Simulation summary

Hf3Co4Si4 [Immm] | r²SCAN | total magnetic moment per atom 0.2 μB per atom
CsBaCl3 [Imma] | GGA-PBE | total magnetic moment per atom 0.0 μB per atom
Li3NiFe2O6 [#2] | r2SCAN+U | total magnetic moment per atom 0.0 μB per atom
Mg3CuB4 [#187] | r²SCAN | total magnetic moment per atom 0.0 μB per atom
Y3ScO6 [#148] | r2SCANh | total magnetic moment per atom 0.0 μB per atom
GdPtSi [#194] | GGA-PBE | total magnetic moment per atom 0.0 μB per atom
palladium(III) chloride (PdCl3) [#71] | r2SCAN+rVV10 | total magnetic moment per atom 0.0 μB per atom
CsTlF4 [P21/c] | r2SCAN+rVV10 | total magnetic moment per atom 0.0 μB per atom
Rh2AsSe3 [#4] | r2SCAN+rVV10 | total magnetic moment per atom 0.0 μB per atom
Ba2CoO4 [#63] | r²SCAN | total magnetic moment per atom 0.0 μB per atom
Hg3Ti5O12 [P2] | GGA-PBE | total magnetic moment per atom 0.0 μB per atom
ZnHfNb2O8 [P2] | r²SCAN | total magnetic moment per atom 0.0 μB per atom